Q: What does r²SCAN give for K₂HfB₂O₆ in P3̄m1?
A: The volume is 13.9 Å³/atom.